At the r2SCAN on HSE06 geometries level, a substitutional iridium impurity at the zirconium site in monoclinic ZrO2 (charge 0, spin 1/2, about C1 symmetry, nucleus: Zr with 7 O at 2.06 to 2.32 Å, 3.36 Å from the atom with the most spin) shows a local spin population from Voronoi analysis of 0.001 electrons.

At the r2SCAN+rVV10 level, the removal of one surface atom as GaF3(g) on GaN(10-10) with all top-layer Ga capped by one F and all top-layer N by one H, plus 8.1 adsorbed HF per nm² (0.99 nm² slab cell) (remark: not checked against measurements; a rebuilt layer, which a real surface needn't reach; an upper bound) shows a removal energy of the most easily removed site found, with surface species providing any ligands of 2.74 eV.

According to rev-vdW-DF2, the band of the O-H stretch of weakly hydrogen-bonded OH bonded to Ga (one mode per cell) at the reacting site before the step O-H* + WF6 → O-WF5* + HF on amorphous InGaZnO4 with 6.9 OH/nm² (1.2 nm² per periodic cell) (remark: such values missed their lab check in r2SCAN+rVV10; one small patch, and a learned potential made the glass) has a harmonic normal-mode frequency of 3661 1/cm.

According to PBE0-D3(BJ) on r2SCAN+rVV10 geometries, the reaction Nb-O + CH3OH → Nb-OCH3 + H-O of one molecule with one Nb-O bond in amorphous-phase Nb2O5 (attack on Nb bonded to 6 O, cleaving one typical 2.15 Å bond to O that links 3 Nb, at 118° and 131° to that bond) (remark: the same calculation in r2SCAN+rVV10 missed its lab check on reaction energies; a learned potential made the glass; other bonds change too; the search is unsure in glasses with a metal; the attacked bond doesn't fully break) has an energy of reaction from the separated gas molecule and glass, negative when energetically favored of 0.85 eV.

At the rev-vdW-DF2 level, the band of the N-H stretch of weakly hydrogen-bonded NH bonded to two Si (2 modes per cell) at the reacting site before the step Ru(dmbd)(CO)3 → Ru(dmbd)(CO)2* + CO (dmbd = 2,3-dimethylbutadiene) on β-Si3N4(0001) functionalized with NH2 at 6.0/nm² and NH at 6.0/nm² (1.5 nm² per periodic cell) (remark: not checked against measurements) shows an infrared intensity per cell for polarization perpendicular to the surface of 25 km/mol.

According to r2SCAN+rVV10, cubic zinc-blende ZnO with 16.7% of the cations substituted by Li and 16.7% by Y (zero stress, one Zn32Li8Y8O48 special quasirandom structure (SQS)) has an ECN(Zn) of 3.9, a mean interatomic distance from Zn to its bonded neighbors of 1.968 angstrom, an ECN(Y) of 4.0, a mean interatomic distance from Y to its bonded neighbors of 2.153 angstrom, an ECN(Li) of 3.8 and a mean interatomic distance from Li to its bonded neighbors of 1.959 angstrom.

According to PBEsol, the band of the scissor of PH2 bonded to Ge (one mode per cell) at the reacting site after the step PH3(g) → PH2* + H* (at the two atoms of one dimer (bare Ge and bare Ge)) on clean Si(001)-2×1 (2.4 nm² cell) (remark: not checked against measurements; the product may have lower forms) has an infrared intensity per cell for polarization perpendicular to the surface of 0.6 km/mol.

At the HSE06 level, F on O's site next to N on O's site in cubic Y2O3 (space group Ia-3) (charge +1, spin 1/2, about C1 symmetry, nucleus: F with 4 Y at 2.33 to 2.53 Å, part of the defect, 2.96 Å from the atom with the most spin) (remark: in a test radical the isotropic part was over 25% off the all-electron value) shows a principal value of A(¹⁹F) with the smallest magnitude of 3.80 MHz, a ¹⁹F principal hyperfine coupling constant (intermediate in magnitude) of -4.79 MHz, a principal value of A(¹⁹F) with the largest magnitude of -5.89 MHz and a core-electron contribution A1c to the ¹⁹F Fermi contact term of -0.84 MHz.

At the RPBE level, fcc Rh symmetric tilt Σ5 (210)/[001] GB with Hf solute (one solute per 0.81 nm² of boundary area) (remark: only its sign in r2SCAN was checked against measurements) shows a change in ideal work of separation per segregant atom, Rice-Wang thermodynamic model, segregant at its most favourable site on either fracture surface (negative if embrittling) of 0.16 eV.

At the harmonic transition-state theory on rev-vdW-DF2 level, the decomposition of surface-bound HCOOH to surface-bound HCOO and H on Mo(110) with 2.9 coadsorbed (CH3)3CN per nm² (slab cell with a surface area of 1.75 nm²) (remark: this method missed its lab check on clean surfaces' barriers) shows a log10(k1/s⁻¹), forward step, T = 200 °C of 10.3, a log10(k1/s⁻¹), forward step, T = 300 °C of 10.8, a log10(k1/s⁻¹), forward step, T = 400 °C of 11.1 and a base-10 logarithm of the per-site reverse rate constant in s⁻¹ at 300 °C and unit coverages of -2.5.

At the r²SCAN level, a Ga atom (bonded to 5 O; 3.78 Å from the defect) at interstitial H (charge -1; as H on metal; nearest metals Ga at 1.6 Å, In at 2.5 Å, Ga at 2.7 Å, Ga at 2.8 Å and In at 3.5 Å) in amorphous In-Ga-O with In:Ga = 1:2 (remark: not checked against measurements; a learned potential made the glass; usually not the lowest form at this charge; includes a lasting rearrangement of the glass; without the cell's charged background, about 0.2 eV higher per unit of positive charge; with the core hole its sign may differ) shows an initial-state Ga 1s core-level shift (CLS) from the mean Ga binding energy in the defect-free film of -0.16 eV and an initial-state Ga 1s core-level binding energy shift relative to the same atom in the defect-free structure of 0.08 eV.

According to TASK on r2SCAN geometries, InAlP2 (P-4m2) with 6.25% of the P sites occupied by Se (1.4×10²¹ cm⁻³) (atomically ordered alloy, neutral dopants on a regular lattice, r2SCAN cell of the dopant-free crystal, SOC off) (remark: not checked against measurements) has a doping-induced energy shift of the bottom level of the split CB edge manifold of -0.333 eV, a spectral weight of the lowest CBM-derived level of 43 %, a change in energy on doping of the second-lowest level arising from the conduction band edge splitting of 0.055 eV and a spectral weight of the second-lowest sublevel of the split CBM of 50 %.

At the LDA level, Mg-doped polar orthorhombic Hf0.5Zr0.5O2 (Pca2₁) with Mg on 6.25% of cation sites and charge-compensating vacancies on 3.12% of O sites (Hf15Zr15Mg2O62 SQS (one configuration), (111) film strained biaxially by 0%, collective polarization reversal, o-t-o path) (remark: the same calculation in r2SCAN+rVV10 missed its lab check; the tetragonal structure is distorted; real films switch at far lower fields) shows an intrinsic coercive field from the maximum slope of the switching path, forward of 9.0 MV/cm and an Ec,int from the path's maximum slope, backward direction of 7.9 MV/cm.

According to RPBE//rev-vdW-DF2, the reaction Ru(C6H6)(chd)* → Ru(C6H6)* + chd* on Al-terminated RuAl(100) precovered with 4.3 C2H5 per nm² (1.61 nm² cell, chd: 1,3-cyclohexadiene) (remark: only an estimate, as no saddle converged) has an energy of the activated complex relative to the reactant in the gas phase of 8.14 eV.

According to HSE06 on r2SCAN geometries, 4H-SiC (P63mc) with Mg on 2.78% of the Si sites (1.3×10²¹ cm⁻³) (periodic array of neutral dopants, site beside 4 C (quasi-cubic), at the undoped r2SCAN lattice, site symmetry 3m, no spin-orbit coupling) (remark: not checked against measurements; another form is close in energy, and other methods may prefer it; the valence band edge is ill-defined) has a theoretical lowest minority-spin in-gap impurity band centre, E − E_VBM of 0.08 eV, a theoretical lower edge of the lowest minority-spin in-gap impurity band relative to the VBM of -0.02 eV, a theoretical top of the lowest impurity band in the minority-spin channel in the band gap, measured from the valence band maximum of 0.55 eV, a filling of the lowest minority-spin dopant-induced band in the energy gap of 100 %, a Mg weight of the lowest minority-spin impurity band in the band gap of 6 % and a weight of the lowest minority-spin in-gap impurity band on the atoms neighboring Mg of 46 %.

According to BEEF-vdW on rescaled rev-vdW-DF2 geometries, Al-terminated NiAl(100) with subsurface interstitial C (areal carbon concentration 1.5 nm⁻², lowest-energy configuration with the atom 2.15–4.3 Å below the surface) (remark: the same calculation in rev-vdW-DF2 missed its lab check on pure metals; the clean slab may be magnetic) has an E_abs (C reference: CH4(g) − 2 H2(g), exothermic if < 0) of 4.04 eV.

According to RPBE + harmonic transition-state theory on rescaled rev-vdW-DF2 geometries and vibrations, oxygen in-diffusion at Cu(111) (weakest-bound atom of a 5.9 atoms/nm² O adlayer (3 per supercell), from its preferred adsorption site to its preferred subsurface site in the top 2.15 Å, others still adsorbed) (remark: not checked against measurements; rough, as the saddle is mainly a motion of other atoms; the saddle leads to a state with another adatom moved) has a log10 of the rate coefficient in 1/s at 200 °C of -0.4, a log10 of the rate coefficient in 1/s at 300 °C of 2.0 and a log10 of the rate coefficient in 1/s at 400 °C of 3.7.

At the HSE06 level, a Si vacancy near the interface of SiO2 on relaxed Si0.75Ge0.25(001) (3.8 Å into the Si0.75Ge0.25 from interface 1, at a site bonded to 1 Ge + 3 Si) (remark: one site in one model; one charge is only metastable; includes a wider rearrangement of the stack; the carrier is trapped on other atoms nearby; its rebonding leaves an atom further out short of a bond; the defect moves or rebonds away from this site; not converged with the cell's size; this method missed its lab check; includes rebonding) shows a vertical transition level relative to the valence band maximum of Si0.75Ge0.25, q = -2 → -1 of 0.90 eV, a Franck-Condon relaxation energy in charge state -1 after the vertical transition from -2 of 0.17 eV and a configuration-coordinate difference ΔQ between the -1 and -2 charge states of 30.9 amu^½ Å.

At the r2SCAN+rVV10 with PBEsol's Born charges and ε∞ level, a rutile TiO2 supercell of 12 formula units with 3 Ti replaced by B and another 1 B added interstitially (configuration: lowest energy found, geometry: stress-free, space group: P1, axes: ideal rutile with a ≤ b, single domain, 0 K, fixed strain) (remark: this method missed its lab check; the rutile cell is partly reconstructed; the rutile cell can't hold a distortion that may lower it; the cell is polar, so this may be a frozen ferroelectric's response; undoped rutile TiO2 comes out much too soft) shows a mean static dielectric constant ε0 of 43.6, an εs along a of 50.6, a static permittivity εb of 43.0 and a static εr along c of 37.2.

At the HSE06 level, an added Ti atom (bonded to 5 O at 1.74 to 2.08 Å; 2.3 Å into the amorphous In3GaZn2O8 from the interface) at Ti on In's site with added H (charge +2; 1.9 Å into the amorphous In3GaZn2O8 from the interface) in a stack of amorphous In3GaZn2O8 capped with amorphous Al2O3 (remark: one small model of the interface) shows a q_IAO(Ti) in the ground state of 1.52 e.

At the harmonic transition-state theory on r2SCAN+rVV10//rev-vdW-DF2 level, Co(CH3CH(CH3)NC(CH3)NC(CH3)CH3)* → Co* + CH3CH(CH3)NC(CH3)NC(CH3)CH3* on Co/Si-terminated CoSi(100) (remark: the same calculation in rev-vdW-DF2 missed its lab check on barriers; the energy of spin polarization is rev-vdW-DF2's; the path may rise further; only an estimate, as no saddle converged; the slab's lower magnetic state isn't used) shows a log10(k1/s⁻¹), forward step, T = 200 °C of 1.0, a log10(k1/s⁻¹), forward step, T = 300 °C of 3.1, a log10(k1/s⁻¹), forward step, T = 400 °C of 4.6 and a base-10 logarithm of the per-site reverse rate constant in s⁻¹ at 300 °C and unit coverages of 9.3.

According to r²SCAN, I_S-doped cubic ZnS (F-43m) at 6.25% S-site occupancy (1.6×10^21 cm^-3) (neutral dopants in a periodic supercell, undoped r2SCAN lattice parameters, without SOC) (remark: not checked against measurements) has a doping-induced energy shift of the bottom level of the split CB edge manifold of -0.147 eV, a spectral weight of the lowest CBM-derived level of 72 %, a change in energy on doping of the second-lowest level arising from the conduction band edge splitting of 0.583 eV and a spectral weight of the second-lowest sublevel of the split CBM of 26 %.

According to RPBE on r2SCAN geometries, Mo migration by the vacancy mechanism in VN (space group P-6m2) (on V's site, paired with a vacancy of V) (remark: not checked against measurements; activation energies built on it missed their lab check) has a migration energy along [001] of 2.81 eV, an Em (3D), upper bound of 3.61 eV and an E_saddle,max (solute hops) − E_min (solute–vacancy pair) of 2.81 eV.

According to r2SCAN on HSE06 geometries, a defect pair of a substitutional sulfur impurity at the carbon site and a substitutional nitrogen impurity at the carbon site in 4H-SiC (4H polytype, charge 0, spin 1/2, on the hexagonal site of C and the quasi-cubic site of C, about Cs symmetry, nucleus: Si with 3 C at 1.84 Å and 1 S at 2.33 Å, with the most spin) (remark: probably depends on the cell's size) has a local spin population from Voronoi analysis of 0.234 electrons.